Simulation summary

Crystal, Space group, System, Theory, Remark, Formation energy [eV/atom]
Co3Mo2Nb, P-6m2, -, RPA@PBEsol, doubtful: it includes the strain energy of another functional's geometry, 0.28
MoCr5, Cmmm, -, BEEF-vdW, doubtful: it includes the strain energy of another functional's geometry, 0.08
BaSrHgSn, P4/mmm, 1 + 1 superlattice, PET-MAD-S 1.6 (machine-learned potential), -, -0.73
CoIrSc2, Fm-3m, -, mBEEF, doubtful: it includes the strain energy of another functional's geometry, -0.77
F2RbTl, Pmmn, periodic 2/2 multilayer, LDA, doubtful: it includes the strain energy of another functional's geometry, -2.44
CoFe2NiPt2, P4mm, -, PBEsol, -, -0.08
BrClIn2, Pmmm, periodic 3/3 multilayer, PET-OMat-S (machine-learned potential), -, -0.87
NbPd3, Pmmn, -, MS2, doubtful: it includes the strain energy of another functional's geometry, -0.44
CoSiV, P63/mmc, -, LDA, doubtful: it includes the strain energy of another functional's geometry, -0.58
BaCo2Ga2, I4/mmm, -, PET-OMat-S (machine-learned potential), -, -0.15
BiCdSbZn2, P3m1, periodic 3/3 multilayer, SevenNet-0 (machine-learned potential), -, 0.04
La2NbO8Ta, Cm, periodic 1/1 multilayer, PBEsol, -, -3.28
Al2Co2FeHfIr2, P-4m2, -, HSE06, -, -0.87
HfGaSn2, I4/mmm, -, OFR2, doubtful: it includes the strain energy of another functional's geometry, -0.08
Ir2Pb3, P-3m1, -, RPA@r²SCAN, -, 0.28
AgHgPd2, P4/mmm, -, MACE-MPA-0 (machine-learned potential), -, -0.12
Cu4GaInMnZn, P4/mmm, periodic 1/1 multilayer, r2SCAN, doubtful: it includes the strain energy of another functional's geometry, -0.05
ZrTiPt2Si4, Amm2, 1 + 1 superlattice, PBEsol, -, -0.80
VRu2Zn, Fm-3m, -, AM05, doubtful: it includes the strain energy of another functional's geometry, -0.19
S2SnZn, -, 2D sheet, r2SCAN, doubtful: it includes the strain energy of another functional's geometry, -0.55
IrMoRhTa, Pmmm, -, LDA, doubtful: it includes the strain energy of another functional's geometry, -0.41
Al3CuPtRu, Cmmm, periodic 2/2 multilayer, r2SCAN, -, -0.73
Al2As2GaInSb2, P222, periodic 2/2 multilayer, PBEsol, -, 0.00
CoPd3, I4/mmm, -, HSE06, -, -0.29
AlCd2HfPd4, P4/mmm, periodic 1/1 multilayer, MS-B86bl, doubtful: it includes the strain energy of another functional's geometry, -0.61
L12 Pt3Ti, Pm-3m, -, HSE06, doubtful: it includes the strain energy of another functional's geometry, -1.01
NiPtCu6, I4mm, 1 + 1 superlattice, LAK, doubtful: it includes the strain energy of another functional's geometry, -0.05
GaGeHf4, P4/mbm, periodic 2/2 multilayer, rMS-RPBEl, doubtful: it includes the strain energy of another functional's geometry, -0.58
AsMg2PSr, Cmmm, periodic 1/1 multilayer, PBEsol, -, -0.84
TaRhCoCd, I-4m2, -, PBEsol, -, -0.15
CaGa4La, F-43m, -, TM, doubtful: it includes the strain energy of another functional's geometry, -0.57
AsAuSr, P63/mmc, -, optPBE-vdW, -, -0.97